Calculated properties

r2SCAN meta-GGA gives monoclinic NbScLaNaO6 [C2/m, #12] (ε_[100] = +1%, uniaxial) (remark: doubtful) an electron effective mass m* of 0.89 m₀.

PBE+D3(BJ) gives Al4S3Se3 [P2/m] an electron effective mass m* of 0.29 m₀.

GGA-PBEsol predicts that orthorhombic indium niobate (InNbO4) [Cmmm, #65] has an electron effective mass m* of 0.63 m₀.

GGA-PBEsol gives Zn2HfSnO6 [R3] (at 4 GPa) an electron effective mass m* of 0.30 m₀.

GGA-PBE predicts that rhombohedral Al2Sc5N7 [R-3m, #166] has an electron effective mass m* of 0.30 m₀.

GGA-PBE predicts that GeZr2O6 [P-3m1] (on the lattice of HfZr2O6) (remark: doubtful) has an electron effective mass m* of 1.14 m₀.

GGA-PBE predicts that tetragonal SnZrBa2O6 [P4/mmm, #123] (ε_[001] = -1%, uniaxial) has an electron effective mass m* of 0.32 m₀.

r2SCAN meta-GGA predicts that orthorhombic Al4PAs3 [Pmm2, #25] has an electron effective mass m* of 0.30 m₀.

AM05 gives tetragonal BTO (BaTiO3) [I4/m, #87] (remark: doubtful) an electron effective mass m* of 2.19 m₀. When BaTiO3 (P4mm) is measured, the electron mass is 6.5 m_e.

DFT-LDA predicts that monoclinic Ge3SiO8 [C2, #5] ((001)-plane biaxial strain: +1%) has an electron effective mass m* of 0.47 m₀.

DFT-LDA gives rhombohedral AlGa2B3N6 [R3, #146] (at 3 GPa) an electron effective mass m* of 0.39 m₀.

GGA-PBE predicts that hexagonal Sc2LuYO6 [P-6m2, #187] has an electron effective mass m* of 0.91 m₀.

r2SCAN meta-GGA gives orthorhombic hafnium titanate (HfTiO4) [Pmn21, #31] (remark: doubtful) an electron effective mass m* of 1.66 m₀.

GGA-PBE predicts that monoclinic Ga3InSc2N6 [Cm, #8] has an electron effective mass m* of 0.16 m₀.

DFT-LDA predicts that trigonal AlGa3P4 [P3m1, #156] (remark: doubtful) has an electron effective mass m* of 0.33 m₀.

GGA-PBEsol predicts that InGaAl2S6 [P-3m1] has an electron effective mass m* of 0.44 m₀.